Calculated properties

DFT (r2SCAN) predicts that tetragonal FeV2B2 (space group P4/mbm) has a magnetic moment per atom of 0.00 μB per atom.

r²SCAN+rVV10 gives monoclinic BaBiO5N (space group Cm) a magnetic moment per atom of 0.00 μB per atom.

DFT (r2SCAN) gives pyrite-type platinum diphosphide a magnetic moment per atom of 0.00 μB per atom.

DFT (r2SCAN) predicts that AgCuHgSiSe4 (space group I-4) has a magnetic moment per atom of 0.00 μB per atom.